{"formula": "cubic strontium titanium trioxide", "sg": "No. 221", "xc": "DFT-LDA", "remark": "doubtful", "frequency of the lowest Γ-point optical mode (negative values denote imaginary frequencies) [1/cm]": -36.82}
{"formula": "Ga₄N₃P", "sg": "No. 215", "case": "at 15 GPa", "xc": "DFT-LDA", "remark": "without LO-TO splitting", "highest Γ-point phonon frequency [1/cm]": 635}
{"formula": "HfZr3O8", "sg": "P-4m2", "case": "-2.4% biaxial strain in the (001) plane, other dimensions held", "xc": "DFT (PBEsol)", "me* [mₑ]": 0.86}
{"formula": "ordered Hf₀.₂₅Zr₀.₂₅Ti₀.₅N", "sg": "No. 47", "xc": "DFT (PBE)", "near-Fermi-level density of states (DOS, window half-width ≈ 0.2 eV) [states/eV per atom]": 0.415}